transition-state theory on rev-vdW-DF2//r2SCAN+rVV10 (no better than guessing on published processes) run on bare Cu(111) versus methylated amorphous SiO2 (a model of SiOCH), with 2.8 Si-CH3 and 1.4 OH per nm², initial uptake of RuO4 after the inhibitor trichloro(propyl)silane (100 Pa; a layer with a one-molecule gap in each cell wherever it stays), at 10 Pa precursor (remark: this method missed its lab check on sticking probabilities; first steps on ideal surfaces, not a film's selectivity; one patch of a glass that a learned potential made; the slab may have a lower form; this approach missed its lab check on selectivity; uptake on Cu(111) may be too high; uptake on SiOCH may be too low) finished: log10 of the uptake rate ratio of Cu(111) to SiOCH at 150 °C = 13.8, log10 of the uptake rate ratio of Cu(111) to SiOCH at 250 °C = 11.9, log10 of the uptake rate ratio of Cu(111) to SiOCH at 350 °C = 10.6